{"compound": "Co5Ni6Pd", "space_group": "Cmmm", "method": "DFT-r2SCAN", "free-carrier plasma frequency [eV]": 6.00, "root-mean-square Fermi velocity [×10⁵ m/s]": 4.64, "resistivity–mean free path product (ρλ) [×10⁻¹⁶ Ω m²]": 9.29, "minimum unscreened plasma frequency [eV]": 5.89, "maximum plasma frequency [eV]": 6.11, "product of resistivity and electron mean free path along the most favourable axis [×10⁻¹⁶ Ω m²]": 9.07}
{"compound": "RbSbSe2", "space_group": "P-1", "method": "r²SCAN+rVV10", "energy separation between the two highest valence bands [eV]": 0.04}
{"compound": "Ca3Ag5", "space_group": "P-62m", "method": "DFT-r2SCAN", "ε′(633 nm)": -13, "dielectric loss factor ε″ at 633 nm wavelength": 7.5}
{"compound": "MgHg2CdS4", "space_group": "I-42m", "method": "r²SCAN+rVV10", "electron effective mass [mₑ]": 0.15}